Computed values

nitrogen substituted on the oxygen site at the 180° domain wall on (010) in ferroelectric Pca2_1 Hf0.5Zr0.5O2 (with the tetragonal pattern kept and the polar layers in register, cations ordered in planes that alternate along c, at -2% biaxial strain across the polar axis, charge -1, defect at (0.25, 0.75, 0.25) of the non-polar parent's cell, 3-fold O site, one defect per 53 Å² of wall) was studied in r2SCAN+rVV10 (remark: not checked against measurements; the periodic cell distorts the wall's potential step; uncorrected for its images' field, which can attract the wall), where its absolute energy difference between the two domains equals 0.074 eV.

an Y_Hf–V_O pair at the 180° domain wall lying in the (010) plane of the polar o-phase (Pca2₁) of Hf0.5Zr0.5O2 (with the tetragonal pattern reversed and the polar layers in register, which is locally Pbca, cations ordered in planes that alternate along c, charge +1, defect at (0, 0, 0) and (-0.25, -0.25, 0.25) of the non-polar parent's cell, 3-fold O site, one defect per 53 Å² of wall) was studied in HSE06 on r2SCAN+rVV10 geometries (remark: not checked against measurements; uncorrected for its images' field, which can attract the wall; the defect changes its form as the wall passes), where its absolute energy difference between the two domains equals 0.001 eV.

Within r2SCAN+rVV10, a missing O atom at the (100) 180° domain wall of ferroelectric orthorhombic HfO2 (space group Pca2₁) (with the tetragonal pattern reversed and the polar layers in register, charge 0, defect at (0.25, 0.75, 0.25) of the non-polar parent's cell, 3-fold O site, one defect per 51 Å² of wall) (remark: not checked against measurements) is found to have an absolute energy difference between the two domains of 0.000 eV.

an Al_Hf–V_O pair at the 180° domain wall lying in the (010) plane of the polar o-phase (Pca2₁) of Hf0.5Zr0.5O2 (with the tetragonal pattern kept and the polar layers in register, cations ordered in planes that alternate along c, charge +1, defect at (0, 0, 0) and (-0.25, -0.25, 0.25) of the non-polar parent's cell, 3-fold O site, one defect per 53 Å² of wall) was studied in HSE06 on r2SCAN+rVV10 geometries (remark: not checked against measurements; uncorrected for its images' field, which can attract the wall), where its absolute energy difference between the two domains equals 0.093 eV.

an Al_Hf–V_O pair at the 180° domain wall lying in the (010) plane of the polar o-phase (Pca2₁) of HfO2 (with the tetragonal pattern kept and the polar layers in register, charge +1, defect at (0, 0, 0) and (-0.25, -0.25, 0.25) of the non-polar parent's cell, 3-fold O site, one defect per 53 Å² of wall) was studied in HSE06 on r2SCAN+rVV10 geometries (remark: not checked against measurements; uncorrected for its images' field, which can attract the wall), where its absolute energy difference between the two domains equals 0.184 eV.

Within r2SCAN on r2SCAN+rVV10 geometries, As on the N site at the 180° domain boundary on the (10-10) plane in wurtzite AlN (the zigzag inversion boundary IDB*, charge 0, one defect per 185 Å² of wall) (remark: not checked against measurements) is found to have an absolute energy difference between the two domains of 0.000 eV.

the La-on-Hf substitutional defect at a head-to-tail 90° domain wall parallel to (011) in polar o-phase (Pca21) HfO2 (a twin that exchanges b and c, by the operation (a,c,b), charge -1, defect at (0.5, 0.5, 0) of the non-polar parent's cell, one defect per 74 Å² of wall) was studied in PBEsol on r2SCAN+rVV10 geometries (remark: not checked against measurements; the two domains differ here, though by symmetry they shouldn't; the periodic cell distorts the wall's potential step; uncorrected for its images' field, which can attract the wall), where its absolute energy difference between the two domains equals 0.067 eV.

a missing O atom at the (010) 180° domain wall of ferroelectric orthorhombic Hf0.5Zr0.5O2 (space group Pca2₁) (with the tetragonal pattern kept and the polar layers in register, cations ordered in planes that alternate along c, charge +2, defect at (0.25, 0.25, 0.25) of the non-polar parent's cell, 4-fold O site, one defect per 53 Å² of wall) was studied in HSE06 on r2SCAN+rVV10 geometries (remark: not checked against measurements; uncorrected for its images' field, which can attract the wall), where its absolute energy difference between the two domains equals 0.052 eV.

silicon substituted on the zirconium site at the 180° domain wall on (010) in ferroelectric Pca2_1 ZrO2 (with the tetragonal pattern kept and the polar layers in register, charge 0, defect at (0, 0, 0) of the non-polar parent's cell, one defect per 54 Å² of wall) was studied in PBEsol on r2SCAN+rVV10 geometries (remark: not checked against measurements; the defect partly reverses its neighbours), where its absolute energy difference between the two domains equals 0.000 eV.

an Y_Zr–V_O pair at the 180° domain wall lying in the (100) plane of the polar o-phase (Pca2₁) of ZrO2 (with the tetragonal pattern reversed and the polar layers in register, charge +1, defect at (0, 0, 0) and (-0.25, -0.25, 0.25) of the non-polar parent's cell, 3-fold O site, one defect per 51 Å² of wall) was studied in LDA on r2SCAN+rVV10 geometries (remark: not checked against measurements; uncorrected for its images' field, which can attract the wall), where its absolute energy difference between the two domains equals 0.007 eV.

Within r2SCAN on r2SCAN+rVV10 geometries, Y in place of Hf paired with a vacancy of O at the 180° domain wall on (100) in polar orthorhombic (Pca21) HfO2 (with the tetragonal pattern kept and the polar layers in register, charge +1, defect at (0, 0, 0) and (0.25, -0.25, -0.25) of the non-polar parent's cell, 3-fold O site, one defect per 51 Å² of wall) (remark: not checked against measurements; uncorrected for its images' field, which can attract the wall) is found to have an absolute energy difference between the two domains of 0.246 eV.

Within PBEsol on r2SCAN+rVV10 geometries, an La_Zr–V_O pair at the 180° domain wall lying in the (010) plane of the polar o-phase (Pca2₁) of ZrO2 (with the tetragonal pattern reversed and the polar layers in register, which is locally Pbca, charge +1, defect at (0, 0, 0) and (-0.25, -0.25, -0.25) of the non-polar parent's cell, 3-fold O site, one defect per 54 Å² of wall) (remark: not checked against measurements; the defect changes its form as the wall passes; uncorrected for its images' field, which can attract the wall) is found to have an absolute energy difference between the two domains of 1.166 eV.